Calculated properties

MoSi2C3 (space group I-4m2, No. 119) by MS-B86bl → electronic density of states near the Fermi level (within about 0.2 eV) 0.510 states/eV per atom
MoWSi2C4 (space group P3m1) by DFT (PBEsol) → single-crystal elastic constant C33 489.6 GPa, single-crystal elastic constant C44 45.52 GPa, Poisson's ratio from the Hill-averaged bulk and shear moduli 0.352, vL (polycrystal) 6.952 km s⁻¹, transverse elastic wave velocity in the polycrystal 3.322 km s⁻¹, Debye temperature (elastic) 494.6 K
TiNb3Ru (space group R3m) by PET-OMat-S (machine-learned potential) → bulk modulus 178 GPa
CaV2O6 (space group C2/m, No. 12) by DFT (PBEsol) (remark: doubtful) → lowest zone-center optical phonon frequency (negative if imaginary) 85.30 1/cm